At the PBE0-D3(BJ) level, the gas-phase reaction TeCl(NEt2) → TeCl + NEt2 shows a reactant Te-N distance to the leaving group of 1.965 Å, a sum of Wiberg-Mayer bond orders to the leaving ligand of 1.03, a compliance-based force constant of the bond that breaks of 317 N/m, a net Bader charge on the leaving group in the reactant of -0.36 e and a De (frozen fragment geometries) of 240 kJ/mol.
According to PBE0-D3(BJ), the gas-phase reaction Te(NHtBu)2 → Te(NHtBu) + NHtBu has a reactant Te-N distance to the leaving group of 2.007 Å, a sum of Wiberg-Mayer bond orders to the leaving ligand of 0.90, a compliance-based force constant of the bond that breaks of 249 N/m, a net Bader charge on the leaving group in the reactant of -0.46 e and a De (frozen fragment geometries) of 227 kJ/mol.
At the PBE0-D3(BJ) level, the gas-phase reaction TeMe(NHMe) → TeMe + NHMe shows a reactant Te-N distance to the leaving group of 2.012 Å, a sum of Wiberg-Mayer bond orders to the leaving ligand of 0.93, a compliance-based force constant of the bond that breaks of 253 N/m, a net Bader charge on the leaving group in the reactant of -0.43 e and a De (frozen fragment geometries) of 228 kJ/mol.
According to PBE0-D3(BJ), the gas-phase reaction TeMe(NEtMe) → TeMe + NEtMe has a reactant Te-N distance to the leaving group of 2.025 Å, a sum of Wiberg-Mayer bond orders to the leaving ligand of 0.90, a compliance-based force constant of the bond that breaks of 240 N/m, a net Bader charge on the leaving group in the reactant of -0.43 e and a De (frozen fragment geometries) of 202 kJ/mol.